formula, symmetry, case, functional, remark, result
cyclo[CH(SiI3)CHCHCHCH] adsorbate on the Si-terminated (10-12) surface of TaSi2, -, -, optB88-vdW//rev-vdW-DF2, the same calculation in rev-vdW-DF2 missed its lab check, "adsorption energy (negative if bound) -1.48 eV; formation energy (against HI(g), SiH4(g), CH4(g) and H2(g)) 2.23 eV"
"InGaZnO4 (amorphous, low density, 4.75 g/cm³)", -, "Ga atom (bonded to 4 O; 2.95 Å from the defect) at interstitial H (charge -1; as a hydroxyl; nearest metals Zn at 2.6 Å, In at 2.7 Å, Ga at 2.7 Å, Zn at 2.8 Å and Ga at 2.9 Å)", LAK on r2SCAN geometries, "such values missed their lab check; a learned potential made the glass; metals trap two of the electrons, and in HSE06 such forms are almost never as stable as charge +1; includes a lasting rearrangement of the glass; the sign means little, as η is near 1", quadrupole coupling C_Q of ⁷¹Ga -21.7 MHz
polar orthorhombic HfO2 (space group Pca2_1) with 3.12% of the cations replaced by Gd and 3.12% by Ta, -, "zero external stress, single Hf30GdTaO64 SQS cell, concerted ferroelectric switching via tetragonal geometry", r2SCAN+rVV10, 4f levels left out, volume per cation site (at the transition state) 33.38 Å³; calculated band gap (at the transition state) 4.53 eV
cyclo[CH(SiH)CHCHCHCH](ads) → C5H5(ads) + SiH(ads) over Si-terminated CoSi2 (111), -, -, RPBE//rev-vdW-DF2, "the barrier may be too low, as DFT didn't follow the whole path", activation barrier from the adsorbed reactant 1.22 eV
gaseous RhF(OH), -, name: fluoro(hydroxo)rhodium, ωB97M-V//ωB97X-D3(BJ), -, change in the cation's energy on relaxing from the neutral's geometry -0.25 eV; change in the anion's energy on relaxing from the neutral's geometry -0.16 eV
hydroxylated (0001) surface of wurtzite ZnO with 5.6 bridging OH groups per nm², -, "surface Zn atom (bonded to 4 O; 1.3 Å below the adsorbate-free surface's top heavy atom; one of 2 alike) beside the adsorbed product of the step O-H* + AlCl3 → O-AlCl2* + HCl, adsorbate coverage of 0.92 per nm²", PBEsol ΔSCF on r2SCAN+rVV10 geometries, "its lab check passed, but had no case like this; the slab has an unscreened polarization field; the slab's own field lowers the top's lines by roughly 0.2 eV against the substrate's; the product may have lower forms", core-level Zn 2p3/2 binding-energy shift (relative to the substrate's own line) 0.34 eV
Si dangling bond (backed by two Ge and one O) with added O near the interface of HfO2/SiO2 on Si0.75Ge0.25(001) strained to Si, -, "0.4 Å into Si0.75Ge0.25 from interface 4, the lower-side (001) Si0.75Ge0.25–SiO2 interface", hybrid DFT (HSE06), one site in one model; shallow levels aren't counted; a lower structure may be missing; the passivant also bonds to other atoms; includes a wider rearrangement of the stack, stable charge across the gap of Si0.75Ge0.25 -1 e
the gas-phase dissociative ionization e⁻ + SnMe3(dmae) → SnMe3 + dmae⁺ (rearranged) + 2 e⁻, -, dmae: 2-dimethylaminoethoxo, B2GP-PLYP-D3(BJ)//ωB97X-D3(BJ), not checked against measurements, thermochemical threshold energy at 0 K 8.45 eV
gaseous HfOCl2⁺, -, "doublet, cation of: dichlorooxohafnium", ωB97X-D3(BJ), -, zero-point energy 0.119 eV
cubic Y2O3, Ia-3, As on O's site, hybrid DFT (HSE06), a further charge may be stable; not checked against measurements, highest stable charge 5 e; lowest stable charge -1 e
adsorbed Mo monomer on Cl-modified Ru(0001) (¼ ML Cl), -, -, RPBE, the same calculation in r2SCAN+rVV10 missed its lab check on metal adatoms; the added element's arrangement is assumed, adsorption energy from the free atom (negative if bound) -5.372 eV
amorphous oxide of In and Ga in the atomic ratio 3:1, -, "O atom (bonded to 4 In; 3.51 Å from the defect) at an O vacancy holding one H (charge -1; as H on metal; the missing O was bonded to 2 In and 1 Ga; nearest metals In at 2.0 Å, In at 2.0 Å, In at 3.4 Å, In at 3.4 Å and In at 3.5 Å)", HSE06 on r2SCAN geometries, "such values missed their lab check; a learned potential made the glass; metals trap two of the electrons, and in HSE06 such forms are almost never as stable as charge +1", quadrupole coupling C_Q of ¹⁷O 1.30 MHz
4H-silicon carbide, "P63mc, #186", "Be atom occupying a C lattice site (Be_C), k configuration on the C sublattice, M(q = 0) = 2 μ_B, M(q = -1) = 1 μ_B", DD-r2SCAN, "the same atoms are lower as another defect; the spin is unsure; from an extrapolated curve; such barriers missed their lab check, and real ones can be far lower", classical capture barrier from the configuration-coordinate curves (electron capture at charge 0) 0.92 eV; classical capture barrier from the configuration-coordinate curves (hole capture at charge -1) 1.11 eV
isolated system of one neutral manganese atom and one neutral zirconium atom, -, "head-on approach along the lowest potential curve found, at the stated c.m. energy", scalar-relativistic PBE0, not checked against measurements, distance of closest approach (at 1 eV) 1.672 Å; distance of closest approach (at 3 eV) 1.555 Å; distance of closest approach (at 10 eV) 1.387 Å; distance of closest approach (at 30 eV) 1.212 Å; distance of closest approach (at 100 eV) 0.993 Å; distance of closest approach (at 300 eV) 0.796 Å
TiCl(OH) + Cl⁻ channel of DEA to gaseous TiCl2(OH), -, -, B2GP-PLYP-D3(BJ)//ωB97X-D3(BJ), not checked against measurements, thermochemical threshold energy at 0 K 1.16 eV
reaction ScHCp2* + H* → ScCp2* + H2* on Al/Sc-terminated Al3Sc(111), -, -, RPBE//rev-vdW-DF2, this method puts whole depositions too far uphill, reaction energy (each species adsorbed separately) 0.42 eV
gas-phase activation of H2O by Rh(acac)(CO) to give the oxidative-addition product RhH(acac)(OH)(CO), -, acac: acetylacetonate, ωB97M-V//ωB97X-D3(BJ), -, Eckart tunneling factor at the highest transition state (100 °C) 2; Eckart tunneling factor at the highest transition state (200 °C) 1.5; Eckart tunneling factor at the highest transition state (300 °C) 1.4; Eckart tunneling factor at the highest transition state (400 °C) 1.3
perovskite SrTiO3 with 3 Ba for Sr in 4 formula units, -, "lowest arrangement found, (001) film clamped to the lattice of SrMoO3, space group Pm, pseudocubic axes a ≤ b, single domain at 0 K and fixed strain", r2SCAN+rVV10 with PBEsol's Born charges and ε∞, "this method missed its lab check; for one orientation of the dopants; the cell is polar, so this may be a frozen ferroelectric's response; omits the quantum motion that keeps real SrTiO3 non-polar", "permittivity between fields of ±1 MV/cm (normal to the film) 50.1; polarization induced by 1 MV/cm (normal to the film, in the stiffer sense) 3.70 μC/cm²; energy density stored at 1 MV/cm (normal to the film, in the stiffer sense) 1.77 J/cm³"
amorphous In-Ga-Zn oxide (In:Ga:Zn = 5:1:6), -, "In atom (with a share of the trapped electrons; neighbours O at 2.15, 2.21, 2.24 and 2.26 Å; nearest metal Zn at 2.72 Å; 4.64 Å from the defect) at an O vacancy holding one H (charge -1; as H on metal; the missing O was bonded to 1 In, 1 Ga and 2 Zn; nearest metals Zn at 1.9 Å, Ga at 1.9 Å, In at 2.2 Å, Zn at 2.3 Å and Zn at 3.4 Å)", r2SCAN ΔSCF, "not checked against measurements; a learned potential made the glass; it may ionize in a larger cell; metals trap two of the electrons, and in HSE06 such forms are almost never as stable as charge +1; without the cell's charged background, about 0.2 eV higher per unit of positive charge", core-level In 3d binding-energy shift (relative to its element's mean in the defect-free film) -0.59 eV
reaction NbH2Cp2* → NbH2(Cp)* + (Cp)* on Si-terminated NbSi2(10-12), -, -, r2SCAN+rVV10//rev-vdW-DF2, this method puts whole depositions too far uphill; the surface itself rearranges, reaction energy (each species adsorbed separately) -0.97 eV
(101) face of alpha-cristobalite SiO2 with 2.4 O-bound trimethylsilyl groups and 2.4 OH groups per square nanometre, -, "Si atom (in C3H9Si; bonded to 3 C, and to O of the surface) of the adsorbed product of the step O-H* + SiMe3(NMe2) → O-SiMe3* + HNMe2, adsorbate coverage of 0.61 per nm²", r2SCAN on r2SCAN+rVV10 geometries, one of several forms of this termination; the product may have lower forms, "Bader charge of Si (ground state) 2.90 e; Bader charge of Si (with the core hole, counting its charge) 2.18 e; adsorbate's gain of Bader electrons with the core hole (which overstates the charge transfer) 0.23"
formation of [Zr(C2O4)(H2O)6]²⁺ from [Zr(OH)2(H2O)6]²⁺ and C2H2O4 with release of 2 H2O in aqueous solution, -, "ligand, in any protonation state: oxalate", DLPNO-CCSD(T)/CBS//B3LYP-D4 plus ωB97M-V/SMD solvation with no outer waters, "not checked against measurements, and ωB97M-V/SMD's mean absolute error on binding constants is 8.1 log units", log10 of the equilibrium constant at 25 °C 12.9
a-HfO2 with a surface OH coverage of 6.7 per nm², -, "reaction Hf(NEtMe)4 → HfC12H32N4(H)* (in which the surface's O-H bond parts, with what it took from the surface in brackets; Hf(NEtMe)4 = tetrakis(ethylmethylamido)hafnium) at a full inhibitor layer of trimethoxy(propyl)silane (bound by Si(nPr)(OMe)3 + H* → SiC5H13O2* + CH4O; 2.5 per nm²), less one molecule per cell,, surface cell area 1.19 nm²", rev-vdW-DF2//r2SCAN+rVV10, not checked against measurements; crowded by its periodic images; one patch of a glass that a learned potential made, activation barrier (from the adsorbed state) 0.58 eV
dissociation of adsorbed CH3OH into adsorbed CH2OH and an adsorbed H atom on Si-terminated IrSi(011) (axes b < a < c), -, -, r2SCAN+rVV10//rev-vdW-DF2, not checked against measurements, reaction energy (each species adsorbed separately) 0.08 eV